Computed values

| Formula | Space group | Method | Theoretical G₀W₀ quasiparticle gap (excitonic effects neglected) [eV] |
|---|---|---|---|
| Ac2Rb2SeS3 | #160 | G₀W₀@r²SCAN, before the exciton | 4.22 |
| Rb2SbBrCl4 | #1 | G₀W₀@r²SCAN, before the exciton | 5.54 |
| Cs2NaInCl6 | Fm-3m | G₀W₀@r²SCAN, before the exciton | 6.17 |
| Ga2BO3F3 | #159 | G₀W₀@r²SCAN, before the exciton | 7.78 |
| cesium sodium bromide Cs2NaBr3 | #71 | G₀W₀@r²SCAN, before the exciton | 6.73 |
| magnesium zinc sulfide MgZnS2 | #122 | G₀W₀@r²SCAN, before the exciton | 4.55 |
| caesium azide (CsN3) | #12 | G₀W₀@r²SCAN, before the exciton | 7.58 |
| elpasolite Cs2NaScBr6 | Fm-3m | G₀W₀@r²SCAN, before the exciton | 6.18 |
| berlinite (aluminium orthophosphate) | #152 | G₀W₀@r²SCAN, before the exciton | 9.70 |
| AlLiSeBr2 | #21 | G₀W₀@r²SCAN, before the exciton | 6.06 |
| Sr12O26 | #2 | G₀W₀@r²SCAN, before the exciton | 3.07 |
| barium strontium oxide BaSr3O4 | #221 | G₀W₀@r²SCAN, before the exciton | 4.64 |
| NaH2BS3O12 | P1 | G₀W₀@r²SCAN, before the exciton | 10.23 |
| calcium silver bromide CaAgBr3 | #164 | G₀W₀@r²SCAN, before the exciton | 3.72 |
| K2ZrWN4 | I-4 | G₀W₀@r²SCAN, before the exciton | 3.69 |
| anhydrite (anhydrous calcium sulfate) | #63 | G₀W₀@r²SCAN, before the exciton | 9.71 |
| potassium dititanate (K2Ti2O5) | #12 | G₀W₀@r²SCAN, before the exciton | 5.90 |
| YH2Cl | #166 | G₀W₀@r²SCAN, before the exciton | 3.40 |
| NaMg2PBr2 | P-3m1 | G₀W₀@r²SCAN, before the exciton | 4.04 |
| Lu2NbO6H | #2 | G₀W₀@r²SCAN, before the exciton | 5.52 |
| SrHf(BO3)2 | R-3 | G₀W₀@r²SCAN, before the exciton | 8.15 |
| RbLaO2 | R-3m | G₀W₀@r²SCAN, before the exciton | 5.43 |
| caesium hexachlorogermanate (Cs2GeCl6) | #225 | G₀W₀@r²SCAN, before the exciton | 5.02 |
| anhydrous lithium hydroxide (LiOH) | #129 | G₀W₀@r²SCAN, before the exciton | 8.30 |
| Sb2O3 | Fd-3m | G₀W₀@r²SCAN, before the exciton | 5.06 |
| lithium silver sulfide Li5AgS3 | #44 | G₀W₀@r²SCAN, before the exciton | 4.23 |
| MgBaNH | #129 | G₀W₀@r²SCAN, before the exciton | 3.21 |
| sodium hexafluoroarsenate(V) (NaAsF6) | #225 | G₀W₀@r²SCAN, before the exciton | 11.71 |
| calcium fluosilicate (CaSiF6) | #148 | G₀W₀@r²SCAN, before the exciton | 13.08 |
| Li2TiSiO5 | P4/nmm | G₀W₀@r²SCAN, before the exciton | 6.42 |
| TiP2O6 | #148 | G₀W₀@r²SCAN, before the exciton | 4.70 |
| Sr2SiC4N8 | #82 | G₀W₀@r²SCAN, before the exciton | 7.24 |